Simulation summary

HSEsol run on Au₆In (R3̄) finished: computed bandgap = 0.0 eV
DFT (PBEsol) run on KLaZrSnO₆ (I4̄), (110) biaxial strain, ε = -1% (remark: doubtful) finished: conduction-band effective mass = 0.75 mₑ